Relaxed structures from a DFT study of interstitial N in Zn2SnO4 (P4122)

They can include metastable forms and reference structures, such as a clean host or a free molecule. Learned potentials proposed many of the starting structures, and made any amorphous part.

A periodic cell (NO64Sn16Zn32, charge +2, atomic moments summing to 0.8 μB), relaxed in r2SCAN with forces of up to 0.18 eV/Å left:
113
Lattice="6.133 6.133 -8.6148 6.133 -6.133 -8.6148 -6.133 6.133 -8.6148" pbc="T T T"
Zn 4.723 6.12 -23.68
O 6.054 4.556 -23.607
O 4.533 3.18 -21.605
Zn 6.149 4.76 -21.57
O 4.562 6.07 -21.57
O 7.763 3.195 -21.482
O 2.951 4.511 -19.455
O 6.236 4.508 -19.542
O 6.177 1.56 -19.353
Sn 7.609 3.017 -19.438
O 2.901 1.514 -19.309
O 9.065 1.536 -19.304
O 2.96 7.707 -19.223
Zn 4.62 4.048 -18.609
O 7.705 2.925 -17.361
O 7.673 0.068 -17.289
O 1.584 2.881 -17.302
O 1.557 9.077 -17.277
O 10.667 0.057 -17.158
Sn 3.011 1.301 -17.228
Zn 6.096 1.316 -17.248
Sn 9.178 1.431 -17.222
O 4.506 2.702 -17.174
O 1.643 6.188 -17.242
Zn 0.002 7.483 -17.216
Sn 3.017 7.653 -17.159
O 4.541 -0.036 -17.147
N 5.237 5.125 -16.995
O 4.747 6.352 -16.875
Zn 1.526 4.531 -16.16
Zn 1.529 10.701 -16.1
O 5.806 4.753 -15.781
O 9.302 1.571 -15.152
O -0.084 1.542 -15.125
O 3.15 1.532 -15.145
O 6.059 1.661 -15.125
Sn -1.45 3.039 -15.068
Sn 4.573 3.023 -15.124
Zn -1.388 6.114 -15.076
O -0.063 7.678 -15.131
O 3.216 7.758 -15.112
Sn -1.44 9.181 -15.054
O 9.336 -1.584 -14.982
O 3.196 -1.542 -14.968
O 6.097 -1.5 -14.995
Zn 4.774 0.035 -15.049
O -0.077 4.544 -15.017
O 3.206 4.578 -14.997
Zn 4.73 6.401 -14.737
Zn 1.508 1.53 -13.985
Zn 7.674 1.548 -13.98
Zn 1.523 7.692 -13.98
O 4.619 3.271 -13.073
O 4.574 -2.893 -12.978
O 4.584 -0.033 -12.968
O -1.623 3.192 -13.005
O -1.621 6.045 -12.994
Sn 3.078 -1.4 -12.893
Zn 6.146 -1.354 -12.873
Sn 9.197 -1.437 -12.92
O 1.577 3.188 -12.851
Zn -0.04 4.748 -12.922
Sn 3.022 4.684 -12.926
O 4.559 6.048 -12.866
O 1.545 6.062 -12.879
O 7.711 -2.922 -12.811
O 1.567 -0.049 -12.831
O 7.716 -0.048 -12.823
O 7.637 3.21 -12.826
Zn 6.061 4.712 -12.705
Zn -1.58 7.644 -11.868
Zn -1.548 1.551 -11.828
Zn 4.608 1.568 -11.841
O -3.228 4.545 -10.861
O 2.929 4.546 -10.867
O 2.937 -1.584 -10.832
O 6.23 -1.561 -10.783
Zn 1.34 -0.003 -10.75
Sn 1.444 3.058 -10.786
O 0.054 4.546 -10.842
Zn 1.364 6.112 -10.769
O 6.189 -4.586 -10.705
Sn 7.568 -3.092 -10.749
Zn 7.552 -0.005 -10.73
O 0.051 1.575 -10.653
O 2.961 1.604 -10.704
O 6.212 1.552 -10.691
Sn 7.574 3.051 -10.737
O 6.185 4.54 -10.731
Zn 4.595 -1.57 -9.693
Zn -1.561 4.548 -9.725
Zn 4.537 4.574 -9.644
O 1.579 0.137 -8.688
O 1.634 2.986 -8.706
O -4.638 6.134 -8.663
Zn 6.1 -4.764 -8.607
O 4.574 0.045 -8.559
Sn 3.116 1.462 -8.64
O 4.534 -3.211 -8.525
Zn 0.133 1.628 -8.518
O -1.573 2.914 -8.494
O 4.582 2.925 -8.512
Zn 1.789 -1.543 -7.755
Zn 1.574 4.613 -7.519
O 3.205 1.563 -6.552
O 3.173 -1.603 -6.391
O -0.032 1.674 -6.439
Sn -1.425 3.169 -6.427
Zn 1.606 1.577 -5.34
Sn 3.015 -1.46 -4.324
O 1.466 -0.126 -4.318
Zn -1.557 1.62 -3.182
Zn 1.358 -0.016 -2.153

A periodic cell (NO64Sn16Zn32, charge +3), relaxed in r2SCAN with forces of up to 0.28 eV/Å left:
113
Lattice="6.133 6.133 -8.6148 6.133 -6.133 -8.6148 -6.133 6.133 -8.6148" pbc="T T T"
Zn 4.759 6.17 -23.734
O 6.025 4.621 -23.607
O 4.61 3.216 -21.622
Zn 6.197 4.651 -21.574
O 4.122 6.315 -21.599
Sn 3.128 4.572 -21.523
O 7.692 3.186 -21.447
O 2.875 4.637 -19.495
O 6.151 4.566 -19.491
O 6.198 1.557 -19.382
Sn 7.559 3.065 -19.373
O 2.946 1.645 -19.315
O 9.048 1.579 -19.307
O 2.899 7.691 -19.303
Zn 4.605 4.59 -18.28
Zn 6.111 1.334 -17.388
O 1.574 0.078 -17.294
O 7.672 0.079 -17.263
Sn 9.194 1.448 -17.253
Sn 3.057 1.452 -17.25
O 7.66 2.902 -17.303
O 1.612 2.967 -17.313
O 1.577 9.076 -17.296
O 4.573 0.076 -17.165
O 10.69 0.063 -17.202
O 1.559 6.211 -17.226
O 4.563 6.19 -17.171
Zn -0.006 7.555 -17.215
Sn 3.064 7.572 -17.211
O 4.632 2.879 -17.107
Zn 1.508 10.727 -16.168
Zn 1.562 4.594 -16.128
Zn 4.527 -0.152 -15.158
O 3.264 1.547 -15.159
O -0.018 1.587 -15.151
O 9.462 1.619 -15.238
Sn -1.356 3.129 -15.161
O 3.203 7.681 -15.155
Sn 4.625 3.12 -15.063
Zn 4.77 6.125 -15.066
Zn -1.371 6.165 -15.077
O -0.061 7.739 -15.125
Sn -1.445 9.217 -15.117
O 6.002 -1.564 -15.003
O 9.3 -1.57 -14.956
O 6.085 4.507 -15.006
O -0.027 4.616 -14.988
O 3.19 4.579 -14.993
O 6.182 1.482 -14.833
Zn 1.55 1.568 -13.972
Zn 1.556 7.673 -14.002
N 6.401 1.247 -13.586
O 7.311 0.353 -13.411
Zn 8.915 1.712 -13.41
O 4.503 -2.971 -13.007
O 4.524 -0.114 -13.004
O -1.661 3.113 -13.039
O 4.532 3.206 -13.014
O -1.527 6.071 -12.976
O 4.583 6.062 -12.984
O 7.671 -2.844 -12.852
Zn 5.993 -1.562 -12.908
Sn 3.018 -1.464 -12.914
O 1.514 -0.078 -12.879
Sn 3.07 4.712 -12.909
Sn -3.042 4.751 -12.914
Zn 0.037 4.766 -12.91
Zn 6.145 4.759 -12.921
O 1.582 6.081 -12.863
O 1.579 3.211 -12.826
O 7.808 3.214 -12.792
Zn -1.548 7.665 -11.857
Zn 4.596 1.546 -11.85
Zn 4.561 7.652 -11.837
Zn -1.459 1.606 -11.647
O 6.196 -1.521 -10.881
O 2.904 -1.575 -10.848
Zn 1.405 -0.017 -10.756
O 0.063 4.55 -10.829
O -3.188 4.59 -10.834
O 2.929 4.577 -10.845
O 6.191 4.58 -10.839
Zn 1.405 6.122 -10.779
O 6.2 -4.55 -10.727
Sn 7.546 -3.051 -10.748
O 0.125 1.549 -10.655
O 2.945 1.571 -10.686
O 6.224 1.554 -10.711
Sn 1.473 3.075 -10.749
Sn 7.565 3.101 -10.732
Zn 7.47 -0.013 -10.597
Zn 4.556 -1.52 -9.701
Zn -1.545 4.561 -9.697
Zn 4.571 4.58 -9.707
O 1.579 0.041 -8.655
O 1.59 2.932 -8.682
Zn 6.122 -4.772 -8.633
O 4.582 -3.178 -8.595
O 4.586 0.076 -8.559
Zn 0.027 1.366 -8.577
Sn 3.068 1.427 -8.617
O -1.584 2.921 -8.533
O 4.554 2.941 -8.543
Zn 1.587 -1.573 -7.519
Zn 1.506 4.587 -7.531
O -0.057 1.557 -6.505
O 3.211 1.599 -6.536
Sn -1.463 3.017 -6.462
O 3.241 -1.558 -6.375
O -2.999 4.498 -6.378
Zn 1.562 1.544 -5.413
O 1.575 -0.036 -4.253
Zn 1.374 0.014 -2.165

A periodic cell (NO64Sn16Zn32, charge +3), relaxed in r2SCAN with forces of up to 0.34 eV/Å left:
113
Lattice="6.133 6.133 -8.6148 6.133 -6.133 -8.6148 -6.133 6.133 -8.6148" pbc="T T T"
N 5.094 6.68 -22.715
O 4.592 3.243 -21.626
Zn 6.283 4.474 -21.586
O 4.713 6.347 -21.53
O 7.785 3.124 -21.449
O 6.186 4.546 -19.513
O 2.975 4.56 -19.546
Sn 7.58 3.056 -19.374
O 2.911 1.569 -19.285
O 6.194 1.566 -19.31
O 9.056 1.579 -19.3
O 2.937 7.726 -19.303
Zn 4.592 4.568 -18.317
O 7.691 0.054 -17.272
O 1.516 2.908 -17.327
O 7.711 2.95 -17.314
O 1.586 6.156 -17.317
O 1.581 9.039 -17.326
O 1.454 0.112 -17.195
O 4.519 0.07 -17.161
Sn 3.023 1.437 -17.206
Zn 6.095 1.373 -17.232
Sn 9.148 1.449 -17.248
O 4.517 2.926 -17.153
O 4.571 6.182 -17.203
Sn 3.067 7.549 -17.222
Zn 1.558 4.559 -16.164
Zn 7.623 4.608 -16.179
Zn 10.859 -0.538 -15.707
O 9.309 1.641 -15.182
O 3.226 7.699 -15.168
Zn 4.771 -0.005 -15.082
O 3.208 1.58 -15.141
O 6.067 1.573 -15.144
Sn 4.702 3.081 -15.091
Zn -1.352 6.094 -15.084
Zn 4.737 6.131 -15.088
O -0.009 7.593 -15.137
Sn -1.404 9.026 -15.056
O 3.227 -1.583 -14.987
O 6.091 -1.564 -15.016
O -0.078 4.451 -15.022
O 3.183 4.544 -15.001
O 6.058 4.58 -15.021
O -0.006 10.54 -15.036
O -0.235 1.511 -14.181
Zn 7.649 1.609 -13.993
Zn 1.616 7.625 -14.006
Zn 1.973 1.522 -13.668
O 4.604 -2.946 -13.021
Sn 9.16 -1.528 -12.985
O 4.569 -0.051 -12.978
O 4.537 3.196 -13.016
O -1.656 3.305 -13.014
O -1.573 6.112 -12.986
O 4.549 6.062 -12.992
O 7.714 -2.956 -12.879
Sn 3.137 -1.495 -12.907
Zn 6.14 -1.362 -12.94
O 1.576 -0.171 -12.869
O 7.798 -0.058 -12.924
Sn 3.059 4.7 -12.934
Zn -0.024 4.755 -12.91
Zn 6.115 4.757 -12.931
O 1.54 6.039 -12.865
O 1.597 3.199 -12.8
O 7.713 3.239 -12.84
Zn 4.548 7.672 -11.887
Zn 4.617 1.563 -11.844
Zn -1.559 7.667 -11.787
Zn -1.531 1.975 -11.585
O 6.23 -1.557 -10.862
O 2.916 4.571 -10.856
O 6.202 -4.543 -10.815
Sn 7.589 -3.061 -10.803
O 2.955 -1.603 -10.843
Zn 1.375 -0.027 -10.777
Zn 7.557 -0.001 -10.805
Sn 7.571 3.075 -10.775
O 0.04 4.541 -10.819
O -3.221 4.591 -10.829
O 6.201 4.566 -10.834
Zn 1.358 6.126 -10.778
O 6.228 1.549 -10.738
O 0.104 1.58 -10.7
O 2.948 1.571 -10.706
Sn 1.467 3.086 -10.727
Zn 4.567 4.446 -9.819
Zn 4.618 -1.55 -9.734
Zn -1.567 4.601 -9.668
Zn 6.079 -4.687 -8.841
O 4.559 6.23 -8.81
O 1.565 0.05 -8.716
Zn 6.158 1.331 -8.657
O 1.615 2.912 -8.683
O 4.585 0.025 -8.56
Zn 0.003 1.363 -8.616
Sn 3.079 1.397 -8.638
O -1.58 2.925 -8.551
O 4.617 -3.265 -8.502
O 4.576 2.901 -8.519
Zn -4.491 4.534 -7.572
Zn 1.514 4.547 -7.573
O 3.204 1.522 -6.552
O -0.064 1.556 -6.554
Sn 4.51 -2.945 -6.483
Sn -1.419 3.065 -6.479
O 3.127 -1.475 -6.383
O 3.241 4.49 -6.408
Zn 1.52 1.536 -5.426
Sn 3.016 -1.34 -4.282
O 1.515 -0.018 -4.242
Zn 1.353 0.002 -2.15

A periodic cell (NO64Sn16Zn32, charge +2, atomic moments summing to 0.8 μB), relaxed in r2SCAN with forces of up to 0.17 eV/Å left:
113
Lattice="6.133 6.133 -8.6148 6.133 -6.133 -8.6148 -6.133 6.133 -8.6148" pbc="T T T"
Zn 4.773 6.23 -23.658
O 6.098 4.702 -23.641
O 4.558 3.245 -21.628
O 4.581 6.113 -21.589
Sn 3.075 4.74 -21.519
Zn 6.146 4.786 -21.513
O 7.714 3.225 -21.448
O 2.943 4.556 -19.453
Sn 7.567 3.056 -19.385
O 6.209 4.57 -19.428
O 9.031 1.523 -19.335
O 2.932 1.551 -19.305
O 6.199 1.559 -19.327
O 2.983 7.745 -19.323
Zn 4.601 4.569 -18.305
O 1.605 2.912 -17.36
O 1.555 0.075 -17.299
Sn 9.157 1.325 -17.256
O 7.714 2.891 -17.321
O 1.631 6.275 -17.304
Sn 3.159 7.613 -17.265
O 1.651 9.113 -17.307
O 10.688 -0.014 -17.168
O 4.558 0.063 -17.162
Sn 3.067 1.427 -17.224
Zn 6.122 1.375 -17.224
O 4.6 6.186 -17.175
O 4.552 2.926 -17.142
Zn 0.189 7.69 -17.068
Zn 1.836 4.583 -16.388
Zn 7.668 4.536 -16.168
O -0.227 4.627 -15.965
O 9.307 1.549 -15.171
O 3.193 1.573 -15.156
O -0.065 1.711 -15.159
O 3.244 7.706 -15.174
Zn 4.753 -0.007 -15.066
O 6.073 1.548 -15.128
Sn 4.704 3.041 -15.067
Zn 4.777 6.125 -15.076
Sn -1.422 9.376 -15.096
O 3.221 -1.574 -14.991
O 6.08 -1.565 -14.991
O 9.326 -1.517 -14.986
O 3.202 4.536 -15.009
O 6.073 4.549 -15.012
O 0.023 7.94 -15.019
Zn -1.372 6.607 -14.536
Zn 7.67 1.537 -13.991
Zn 1.549 1.569 -14.005
Zn 1.666 7.721 -13.951
O -1.493 3.279 -13.098
O 4.549 -2.931 -12.984
O 4.574 -0.058 -12.953
O 4.534 3.193 -13.002
O 1.478 6.008 -12.951
O 4.53 6.054 -12.991
O 7.745 -2.919 -12.857
Sn 3.063 -1.418 -12.935
Zn 6.143 -1.367 -12.924
O 1.576 -0.032 -12.858
Sn 3.038 4.679 -12.943
Zn 6.112 4.751 -12.921
O 7.699 -0.044 -12.829
O 1.531 3.215 -12.829
O 7.714 3.177 -12.834
O -1.56 6.04 -12.778
Zn -0.044 4.682 -12.71
Zn -1.504 1.591 -11.854
Zn 4.569 7.66 -11.863
Zn 4.618 1.552 -11.822
Zn -1.559 7.801 -11.759
O 2.918 -1.597 -10.87
O -3.194 4.538 -10.862
O 2.931 4.548 -10.865
Sn 7.6 -3.099 -10.81
O 6.237 -1.594 -10.844
Zn 1.397 -0.007 -10.756
Zn 7.501 0.012 -10.75
Sn 7.583 3.053 -10.769
O 6.202 4.548 -10.838
Zn 1.36 6.125 -10.78
O 6.194 -4.575 -10.742
O 0.094 1.567 -10.698
Sn 1.475 3.052 -10.734
O 0.08 4.536 -10.728
O 2.976 1.555 -10.628
O 6.196 1.564 -10.616
Zn 4.588 -1.946 -9.945
Zn -1.577 4.589 -9.658
Zn 4.588 4.552 -9.732
O 4.415 -0.367 -8.663
O 1.627 2.92 -8.666
O 1.517 6.142 -8.679
Zn 6.109 -4.792 -8.647
O 4.49 -3.365 -8.607
O 1.603 0.056 -8.641
Zn 0.03 1.373 -8.593
Sn 3.067 1.435 -8.569
O 4.621 2.832 -8.522
O -1.516 2.945 -8.512
N 5.29 -0.336 -7.631
Zn -4.539 4.625 -7.53
Zn 1.535 4.564 -7.515
Sn 4.577 -3.061 -6.558
O -0.042 1.562 -6.508
O 3.248 1.624 -6.521
O 3.18 -1.575 -6.364
Sn -1.414 3.067 -6.434
Zn 1.534 1.57 -5.36
Sn 3.031 -1.464 -4.306
O 1.57 -0.066 -4.266
Zn 1.384 -0.018 -2.158

A periodic cell (NO64Sn16Zn32, charge +1, atomic moments summing to 1.6 μB), relaxed in r2SCAN with forces of up to 0.17 eV/Å left:
113
Lattice="6.133 6.133 -8.6148 6.133 -6.133 -8.6148 -6.133 6.133 -8.6148" pbc="T T T"
Zn 4.818 6.13 -23.655
O 6.118 4.556 -23.615
O 4.516 3.201 -21.689
O 4.609 6.036 -21.565
Zn 6.166 4.7 -21.514
O 7.764 3.194 -21.394
Zn 4.587 7.675 -20.469
O 5.235 1.665 -19.517
O 2.946 4.529 -19.483
O 6.264 4.517 -19.413
O 2.763 1.537 -19.345
O 9.123 1.573 -19.274
Sn 7.774 3.166 -19.317
O 2.942 7.701 -19.312
N 6.402 1.482 -19.174
Zn 4.593 4.559 -18.325
O 7.794 0.044 -17.257
O 1.623 0.054 -17.284
Sn 3.119 1.436 -17.278
O 1.617 2.931 -17.321
O 7.787 2.91 -17.274
O 1.584 6.191 -17.292
O 1.593 9.063 -17.319
O 10.776 0.037 -17.159
O 4.635 0.075 -17.196
Zn 0.069 1.364 -17.212
Sn 9.301 1.418 -17.198
O 4.612 2.913 -17.152
O 4.576 6.184 -17.2
Zn 0.03 7.516 -17.235
Sn 3.082 7.568 -17.242
Zn 6.267 1.325 -17.026
Zn 1.589 4.574 -16.167
O 3.236 1.571 -15.188
O 3.214 7.712 -15.17
Zn 4.736 -0.005 -15.083
O -0.008 1.557 -15.124
O 6.098 1.561 -15.071
O 9.4 1.56 -15.136
Sn -1.37 3.062 -15.064
Sn 4.714 3.063 -15.081
Zn -1.342 6.118 -15.115
Zn 4.757 6.123 -15.102
O -0.046 7.71 -15.13
Sn -1.412 9.222 -15.129
O 3.22 -1.574 -15.002
O 9.358 -1.554 -15.015
O -0.013 4.571 -15.012
O 3.227 4.557 -15.007
O 6.087 4.563 -15.025
Zn 7.745 1.55 -13.989
Zn 1.61 1.551 -14.002
Zn 1.57 7.696 -13.999
O -1.595 6.018 -13.066
O 4.578 -2.918 -13.027
O 4.588 -0.042 -12.993
O -1.543 3.19 -13.003
O 4.572 3.207 -13.017
O 4.582 6.069 -12.996
O 7.732 -2.951 -12.852
Sn 3.105 -1.416 -12.94
Zn 6.149 -1.358 -12.95
Sn 9.205 -1.427 -12.938
O 1.587 -0.072 -12.863
O 7.718 -0.062 -12.874
Sn 3.088 4.688 -12.943
Zn 0.021 4.778 -12.908
Zn 6.149 4.761 -12.935
O 1.604 3.205 -12.845
O 7.708 3.187 -12.844
O 1.597 6.085 -12.838
Zn -2.272 7.65 -12.358
Zn 4.604 1.566 -11.849
O -3.177 4.543 -10.878
O 2.98 4.538 -10.857
Sn 7.524 -3.045 -10.767
O 3.041 -1.513 -10.846
O 6.203 -1.528 -10.845
Zn 1.385 0.027 -10.788
Zn 7.545 0.013 -10.775
Sn 1.453 3.054 -10.786
Sn 7.591 3.067 -10.767
O 0.116 4.593 -10.82
O 6.218 4.57 -10.843
O 6.151 -4.549 -10.703
O 0.07 1.566 -10.722
O 2.946 1.575 -10.695
O 6.213 1.573 -10.718
Zn 1.585 6.034 -10.726
Zn -1.533 4.573 -9.711
Zn 4.623 4.569 -9.693
Zn 4.654 -1.54 -9.649
O 1.587 0.048 -8.681
O 1.592 2.916 -8.717
Zn 0.008 1.363 -8.632
Sn 3.081 1.429 -8.626
O 4.572 2.922 -8.556
O 4.617 -3.202 -8.518
O 4.592 0.074 -8.549
O -1.567 2.928 -8.547
Zn 1.576 -1.549 -7.521
Zn 1.579 4.535 -7.533
Zn -4.551 4.579 -7.548
O 3.209 1.594 -6.551
O -0.069 1.558 -6.549
Sn -1.426 3.069 -6.483
O 3.226 -1.624 -6.401
O -0.049 4.569 -6.424
Zn 1.516 1.556 -5.442
Sn 3.062 -1.504 -4.338
O 1.615 -0.054 -4.288
Zn -1.53 1.558 -3.274
Zn 1.341 0.005 -2.157

A periodic cell (NO64Sn16Zn32, charge +1), relaxed in r2SCAN with forces of up to 0.16 eV/Å left:
113
Lattice="6.133 6.133 -8.6148 6.133 -6.133 -8.6148 -6.133 6.133 -8.6148" pbc="T T T"
Zn 4.8 6.15 -23.682
O 6.114 4.585 -23.643
O 4.555 3.248 -21.679
O 4.596 6.081 -21.589
Zn 6.157 4.763 -21.544
O 7.737 3.202 -21.446
O 2.937 4.552 -19.482
Sn 7.656 3.112 -19.376
O 6.215 4.544 -19.442
O 2.814 1.573 -19.334
O 9.096 1.553 -19.275
O 2.948 7.715 -19.314
N 6.401 1.374 -19.147
Zn 4.58 4.571 -18.323
O 1.626 0.065 -17.296
Sn 3.121 1.439 -17.267
O 1.624 2.94 -17.315
O 7.723 2.878 -17.302
O 1.585 6.205 -17.296
O 1.599 9.072 -17.321
O 7.831 0.019 -17.187
O 10.771 0.063 -17.175
Zn 0.066 1.376 -17.22
Sn 9.289 1.445 -17.199
O 4.639 2.892 -17.178
O 4.576 6.186 -17.193
Zn 0.027 7.525 -17.245
Sn 3.086 7.577 -17.243
O 4.631 0.069 -17.148
Zn 6.276 1.286 -17.013
Zn 1.582 4.59 -16.169
O 3.237 1.589 -15.185
O 3.215 7.712 -15.169
Zn 4.73 -0.007 -15.057
O -0.009 1.574 -15.134
O 6.095 1.559 -15.068
O 9.395 1.587 -15.137
Sn -1.372 3.079 -15.065
Sn 4.719 3.07 -15.088
Zn -1.348 6.126 -15.13
Zn 4.762 6.131 -15.096
O -0.045 7.716 -15.139
Sn -1.399 9.235 -15.129
O 3.221 -1.571 -14.996
O 6.089 -1.569 -15.016
O 9.371 -1.554 -15.005
O -0.012 4.587 -15.005
O 3.226 4.562 -15.011
O 6.09 4.567 -15.033
Zn 1.605 1.56 -14.006
Zn 7.745 1.561 -13.986
Zn 1.568 7.692 -14.007
O -1.61 6.049 -13.099
O 4.571 -2.925 -13.017
O 4.574 -0.051 -12.978
O -1.536 3.216 -13
O 4.571 3.213 -13.022
O 4.575 6.072 -12.991
Sn 3.089 -1.432 -12.928
Zn 6.141 -1.362 -12.935
Sn 9.211 -1.4 -12.938
O 1.592 -0.059 -12.867
O 7.708 -0.053 -12.873
Sn 3.081 4.692 -12.947
Zn 0.014 4.804 -12.887
Zn 6.143 4.764 -12.931
O 7.758 -2.944 -12.841
O 1.607 3.208 -12.848
O 7.714 3.201 -12.844
O 1.594 6.101 -12.801
Zn -2.21 7.725 -12.341
Zn 4.603 1.571 -11.854
Zn -1.537 1.565 -11.849
O -0.841 7.225 -10.988
O 2.99 4.522 -10.856
O -3.164 4.562 -10.881
Sn 7.53 -3.035 -10.758
O 2.977 -1.569 -10.844
O 6.194 -1.527 -10.839
Zn 1.393 -0.003 -10.773
Zn 7.532 0.026 -10.774
Sn 1.458 3.03 -10.791
Sn 7.601 3.081 -10.768
O 0.141 4.575 -10.813
O 6.228 4.582 -10.841
O 6.169 -4.544 -10.706
O 0.075 1.549 -10.719
O 2.951 1.562 -10.693
O 6.214 1.59 -10.723
Zn 1.643 5.995 -10.651
Zn 4.611 -1.545 -9.673
Zn -1.512 4.599 -9.713
Zn 4.638 4.584 -9.69
O 1.589 0.045 -8.676
O 1.593 2.909 -8.714
O 4.588 0.074 -8.563
Zn 0.009 1.365 -8.625
Sn 3.082 1.434 -8.621
O 4.575 2.932 -8.559
O 4.602 -3.187 -8.521
O -1.562 2.937 -8.544
Zn -4.543 4.587 -7.555
Zn 1.576 -1.566 -7.54
Zn 1.589 4.509 -7.501
O -0.064 1.563 -6.54
O 3.215 1.611 -6.547
Sn -1.426 3.07 -6.476
O 3.22 -1.615 -6.409
Zn 1.525 1.564 -5.43
Sn 3.061 -1.481 -4.347
O 1.601 -0.048 -4.281
Zn -1.537 1.557 -3.254
Zn 1.363 0.018 -2.165

A periodic cell (NO64Sn16Zn32, atomic moments summing to 0.8 μB), relaxed in r2SCAN with forces of up to 0.21 eV/Å left:
113
Lattice="6.133 6.133 -8.6148 6.133 -6.133 -8.6148 -6.133 6.133 -8.6148" pbc="T T T"
Zn 4.734 6.125 -23.695
O 6.047 4.551 -23.608
O 4.529 3.204 -21.581
Zn 6.163 4.8 -21.579
O 4.545 6.079 -21.571
O 7.713 3.173 -21.431
O 6.296 4.689 -19.564
O 2.867 4.664 -19.505
Sn 7.522 3.071 -19.358
O 2.865 1.47 -19.271
O 6.221 1.507 -19.314
O 9.051 1.575 -19.281
O 2.941 7.709 -19.27
Zn 4.626 5.147 -18.673
O 4.635 3.295 -18.199
O 1.605 2.87 -17.277
O 7.683 2.923 -17.298
O 1.574 6.181 -17.254
O 1.555 9.042 -17.295
O 10.674 0.057 -17.166
Sn 3.006 1.224 -17.174
Zn 6.115 1.175 -17.191
Sn 9.179 1.443 -17.217
Zn -0.002 7.485 -17.208
Sn 3.042 7.584 -17.186
N 4.557 2.629 -17.093
O 4.579 6.266 -17.146
Zn 1.572 4.541 -16.149
Zn 1.536 10.637 -16.095
O 3.221 1.509 -15.108
O 6.079 1.508 -15.095
O -0.068 1.551 -15.115
O 9.338 1.574 -15.148
Sn -1.431 3.061 -15.062
O -0.059 7.686 -15.104
O 3.206 7.692 -15.123
O 9.336 -1.592 -14.988
Zn 4.76 -0.039 -14.998
Sn 4.724 3.038 -15.037
O 3.221 4.532 -14.986
O -0.051 4.555 -15.012
O 6.085 4.557 -15
Zn -1.373 6.117 -15.05
Zn 4.769 6.118 -15.048
Sn -1.446 9.171 -15.026
Zn 7.699 1.544 -13.987
Zn 1.565 1.556 -14.001
Zn 1.559 7.67 -13.967
O 4.563 -2.956 -12.98
O -1.572 3.212 -12.996
O 4.563 3.179 -12.985
Sn 3.07 -1.48 -12.888
Zn 6.133 -1.428 -12.872
Sn 9.167 -1.436 -12.94
O 1.62 -0.054 -12.891
O 4.574 -0.107 -12.922
O 7.67 -0.069 -12.885
Sn -3.065 4.698 -12.907
Sn 3.074 4.678 -12.919
Zn 6.135 4.726 -12.912
Zn 0 4.769 -12.913
O 1.581 6.047 -12.865
O -1.573 6.08 -12.944
O 4.571 6.052 -12.95
O 7.715 -2.955 -12.796
O 1.587 3.192 -12.829
O 7.717 3.189 -12.825
Zn 4.578 1.53 -11.835
Zn -1.557 1.586 -11.847
Zn -1.582 7.706 -11.764
Zn 4.572 7.675 -11.815
O 2.942 -1.605 -10.823
O 6.207 -1.601 -10.78
Zn 1.478 0.041 -10.786
Zn 7.486 -0.007 -10.765
Sn 1.438 3.064 -10.761
Sn 7.564 3.051 -10.756
O -3.212 4.529 -10.84
O 2.938 4.543 -10.842
O 6.18 4.539 -10.811
O 0.07 4.557 -10.821
Zn 1.42 6.123 -10.778
O 6.186 -4.564 -10.686
Sn 7.61 -3.083 -10.719
O 0.061 1.563 -10.705
O 2.939 1.577 -10.662
O 6.191 1.551 -10.699
Zn 4.585 -1.579 -9.674
Zn -1.553 4.492 -9.712
Zn 4.575 4.558 -9.657
O 1.57 0.063 -8.653
O 1.58 2.919 -8.688
Zn 6.103 -4.754 -8.61
Zn 0.025 1.413 -8.578
Sn 3.072 1.425 -8.584
O -4.661 6.095 -8.633
O 1.584 6.156 -8.648
O 4.547 -3.214 -8.509
O 4.567 0.047 -8.542
O -1.582 2.911 -8.496
O 4.556 2.913 -8.492
O -1.592 6.007 -8.493
Zn 1.56 -1.559 -7.527
Zn 1.553 4.548 -7.51
O -0.055 1.551 -6.482
O 3.197 1.56 -6.515
O 3.21 -1.581 -6.362
Sn -1.43 3.048 -6.43
O -0.047 4.532 -6.366
O -2.945 4.51 -6.341
Zn 1.553 1.543 -5.344
O 1.554 -0.087 -4.247
Zn 1.326 -0.013 -2.168
